vdW-DF-C09 predicts that TiIr [Cmmm] has a B0 of 252 GPa.

EAM (force field) predicts that Ti₂TaMo₃ [P4mm] has a B0 of 189 GPa.

PBEsol gives Ga5P3As2 [Imm2] a B0 of 78 GPa.

PET-MAD-S 1.6 (machine-learned potential) predicts that Mg₃BeS₂Se₂ [R3m] has a B0 of 56 GPa.

r2SCAN predicts that Ca5MgLa4 [P2/m] has a B0 of 21 GPa.

PET-OMAD-S (machine-learned potential) gives PtGaGe [F4̄3m] a B0 of 118 GPa.

HSE06 gives Ta₂RhCu [P4/mmm] a B0 of 209 GPa.

PBEsol predicts that CuCd₂InS₄ [I4̄2m] has a B0 of 68 GPa.

HSE06 gives Ti₂RhPtAl₂ [P6̄m2] a B0 of 174 GPa.

MACE-MPA-0 (machine-learned potential) predicts that Ba4SnGe3O12 [P1] has a B0 of 47 GPa.

PET-OMAD-S (machine-learned potential) gives HfZr₂Pt₃Ga₃ [Amm2] a B0 of 157 GPa.

PBEsol gives Sc₅Ga₃N₈ [R3̄m] a B0 of 217 GPa.